Calculated properties

| Crystal | System | Theory | Remark | Solution energy of neodymium for host + hexagonal Nd₂O₃ → Nd-doped host + monoclinic HfO₂ [eV per Nd] |
|---|---|---|---|---|
| M-phase (P21/c) Hf₀.₅Zr₀.₅O₂ (001) film with 6 layers of metal ions and vacuum on both sides | alternate Hf and Zr planes, 2×1 cell, no passivation, 2 Nd for Hf and 1 V_O per 53 Å² of cell area, dopants in the innermost layers | r2SCAN+rVV10 | not checked against measurements | 0.403 |